Computed values

Task: estimate the HSE06 hybrid DFT result for V_O plus 2 N replacing 2 neighboring O, near the a-Al$_2$O$_3$/a-InGaZnO$_4$ heterointerface (a-Al$_2$O$_3$ side of interface 1, d = 1.2 Å) (remark: one site in one model; a metastable level; includes a wider rearrangement of the stack; this method missed its lab check).
Answer: transition level above valence band of amorphous InGaZnO4 (+1/0) 1.48 eV

Q: What does TASK give for near-interface oxygen vacancy in a-SiO$_2$/a-InGaZnO$_4$, structural model 2 (d = 0.5 Å from interface 1 into a-InGaZnO$_4$, first shell 1 In / 1 Si / 1 Zn) (remark: one site in one model; a metastable level in HSE06; the glass itself may hold the carrier; includes a wider rearrangement of the stack; not converged with the cell's size; a lower structure may be missing; the same calculation in HSE06 missed its lab check)?
A: The transition level above valence band of amorphous InGaZnO4 (+2/+1) is 2.25 eV.

Q: What does HISS give for interstitial H near the interface of amorphous HfO2 on amorphous InGaZnO4 (1.9 Å into the amorphous InGaZnO4 from interface 1, bonded to 1 O at charge +1, bonded to 1 O at charge -1) (remark: one site in one model; one charge is only metastable; the glass itself may hold the carrier; the H stays a proton, with its electrons on the stack's own atoms; its depth differs with its charge; the same calculation in HSE06 missed its lab check)?
A: The transition level above valence band of amorphous InGaZnO4 (+1/-1) is 4.05 eV.